baddeleyite-type HfO2, Tc on Hf's site, charge 0, spin 3/2, about C1 symmetry, nucleus: O with 1 Tc at 1.97 Å and 2 Hf at 2.08 to 2.09 Å, 1.97 Å from the atom with the most spin by r2SCAN on HSE06 geometries (remark: in a test radical the isotropic part was over 25% off the all-electron value) -> ¹⁷O A_iso -3.57 MHz, uniaxial hyperfine constant b of the oxygen-17 nucleus (A∥ = a + 2b) 2.65 MHz
alpha-aluminium oxide, point defect Hg_Al, charge +1, spin 1, about C3 symmetry, nucleus: O with 3 Al at 1.84 to 1.97 Å and 1 Hg at 2.06 Å, 2.06 Å from the atom with the most spin, mean of 3 alike by HSE06 -> ¹⁷O A_iso -18.4 MHz, uniaxial hyperfine constant b of the oxygen-17 nucleus (A∥ = a + 2b) -19.6 MHz, e²qQ/h for ¹⁷O -5.83 MHz, nuclear quadrupole coupling asymmetry η 0.50, site spin magnetisation (Voronoi-cell integration) 0.215 electrons, atomic s spin population ρ_s (PAW sphere) 0.006 electrons